First-principles data

transition-state theory on PBEsol with r2SCAN+rVV10's prefactor gives a single Cu adatom at an A-type step on Cu(111) with 50% Ta in the edge row, at every other site (remark: the same calculation in r2SCAN+rVV10 missed its lab check on barriers; the added element's arrangement is assumed; the prefactor is assumed, and may be tenfold off; only a scale, as the barrier is under 3 kT) a rate per path of descending the step by exchange (100 °C) of 1.7e+11 s⁻¹, a rate per path of descending the step by exchange (250 °C) of 3.4e+11 s⁻¹ and a rate per path of descending the step by exchange (400 °C) of 5.1e+11 s⁻¹.